## α-Ge3N4, C replacing N (CN) (site 3 of 4), 1/16 substitution
AM05 results
remark: doubtful
net μ_spin per cell: 0.499 μB
largest local magnetic moment (spin contribution): 0.188 μB

## Ba2HfZrO6 (P4/mmm), Sc replacing Hf (ScHf), 1/4 substitution
r2SCAN+rVV10 results
remark: doubtful: it includes the strain energy of another functional's geometry
substitutional energy: 2.99 eV

## HfZr2N3 (P-3m1)
GGA-PBEsol results
density of electronic states g(E) within roughly 0.4 eV on either side of the Fermi level: 0.308 states/eV per atom
modulus of rigidity (Hill average): 165.8 GPa
Young's modulus E in the Hill approximation: 414.3 GPa
elastic constant C11: 485.2 GPa
elastic constant C12: 151.4 GPa
elastic constant C13: 191.4 GPa

## Mg2SnZn3S3Se3 (P31m)
PBE+D3(BJ) results
remark: doubtful: the cell and its end members may not have kept one structure
enthalpy of mixing ΔH_mix from the P3m1 end members MgZnSSe and SnZnSSe: 47.92 meV atom⁻¹

## SrSnMoO6 (P312), (11-20) face, t_film = 5.3 Å
GGA-PBEsol results
ionization potential (IP): 7.15 eV

## YRu3AlSi (P-6m2), Lu replacing Y (LuY), 1/6 substitution
r²SCAN results
density of electronic states g(E) within roughly 0.4 eV on either side of the Fermi level: 0.852 states/eV per atom

## AgInSe2 (P4/nmm), neutral In-on-Ag antisite, 32-atom cell
GGA-PBE results
density of electronic states g(E) within roughly 0.4 eV on either side of the Fermi level: 0.278 states/eV per atom

## Sc2InAlO6 (R3), Sn replacing Al (SnAl), 1/4 substitution
LAK results
theoretical width of the largest electronic gap close to EF: 4.217 eV
theoretical HOMO-LUMO energy gap ΔEHL: 0.000 eV